At the DFT (PBE) level, Ga3PSb2 (I4/mmm) (on the lattice of In3PSb2) shows a density of states within about 0.2 eV of the Fermi level of 0.602 states/eV per atom.